Within DFT-PBEsol, YCl3 in P63/m, No. 176 (uniaxial strain ε = -2.4% along [0001]) is found to have a calculated minimum direct band gap of 3.833 eV.